Simulation summary

We ran r2SCAN on SrCu2Si (space group Cmcm) and found that its Cu 3d electron count per atom (filled states) is 9.8, its mean energy of the filled copper 3d states measured from the Fermi level is -3.23 eV, its Si 3p electron count per atom (filled states) is 3.6 and its mean energy of the filled silicon 3p states measured from the Fermi level is -2.79 eV.

We ran HSE06 on Rb2NaAlO3 (space group C2/m) and found that its computed minimum direct band gap is 4.30 eV and its computed band gap with SOC is 4.27 eV.